Calculated properties

Be3Fe [P4/mmm, #123] / r²SCAN / energy of formation: -0.12 eV per atom
VI3 [Cmcm, #63] / r2SCAN+rVV10 / energy of formation: -0.57 eV per atom [experimental value: VI3 (phase not stated): formation enthalpy -280.3 kJ/mol, or -0.7263 eV/atom (298 K)]
V2BrCl3 [R-3m] / r²SCAN / energy of formation: -1.61 eV per atom
AuNaSe2 [C2/m, #12] / HSE / energy of formation: -0.55 eV per atom
RaMn3O6 [Cmcm] / r²SCAN / energy of formation: -2.29 eV per atom
ZnFeInO4 [Imma] / r2SCAN+U+rVV10 / energy of formation: -1.75 eV per atom
AlCo3FeSi [Immm, #71] / GGA-PBE / energy of formation: -0.44 eV per atom
MnHgK2F6 [Fm-3m, #225] / r²SCAN / energy of formation: -2.57 eV per atom
Ca3Si2B14 [I4/mmm], no spin / r²SCAN / energy of formation: -0.34 eV per atom
Fe4CaKAs4 [P4/mmm, #123] / r²SCAN / energy of formation: -0.47 eV per atom
CrAgF5 [C2/c, #15] / r2SCAN+U / energy of formation: -2.29 eV per atom
Mg2V3O6 [C2/m] / r2SCAN+rVV10 / energy of formation: -2.74 eV per atom
Mn2F5 [C2/c, #15] / r2SCAN+rVV10 / energy of formation: -2.89 eV per atom
AlLi3F6 [R3, #146] / r²SCAN / energy of formation: -3.47 eV per atom [experimental value: AlLi3F6 (rhomb): formation enthalpy -3376.5 kJ/mol (298 K)]
Mo2VCrO6 [R3, #146] / r2SCAN+U / energy of formation: -2.18 eV per atom
RhMnTlSe3 [R3m, #160] / r²SCAN / energy of formation: -0.62 eV per atom
Y3Mg2H4 [I4/mmm] / r²SCAN / energy of formation: -0.55 eV per atom
RbTl4F5 [I4/m] / r²SCAN / energy of formation: -2.03 eV per atom
BeCu2 [P4_122, #91], nonmagnetic calculation / r²SCAN / energy of formation: -0.01 eV per atom
gamma-MnO2 [C2/m, #12] / r2SCAN+U / energy of formation: -1.83 eV per atom [experimental value: MnO2 (phase not stated): formation enthalpy -124.5 kcal/mol, or -1.8 eV/atom (298 K, crystalline)]
Y13Co4Ni2 [Immm] / r²SCAN / energy of formation: -0.06 eV per atom
CeMnSbO [P4/nmm] / r²SCAN / energy of formation: -1.96 eV per atom
VKOF3 [Aea2, #41] / r2SCAN+rVV10 / energy of formation: -3.06 eV per atom
GaCaGe [P6_3/mmc, #194] / r²SCAN / energy of formation: -0.62 eV per atom